{"formula": "Ag4AsPSe6", "sg": "Cm", "xc": "r2SCAN", "formation energy from the elements [eV/atom]": -0.1}
{"formula": "Ti13Co2", "sg": "P-1", "xc": "r²SCAN, from the optical spectrum", "Drude plasma energy ħω_p [eV]": 1.63}
{"formula": "NiS", "sg": "Fm-3m", "xc": "r2SCAN", "mass density [g/cc]": 5.37, "energy relative to the most stable decomposition products [meV atom⁻¹]": 37, "cohesive energy (E_coh) [eV/atom]": 4.25, "observed": "NiS (millerite, R3m): density = 5.25 g/cm³; NiS (phase not stated): cohesive energy = 797 kJ/mol (heats of formation)"}
{"formula": "2H delafossite CuFeO2", "case": "gap: HSE06, wavelength: 589, thickness: 30", "xc": "r²SCAN+U", "calculated E_P at the smallest direct gap [eV]": 0.06}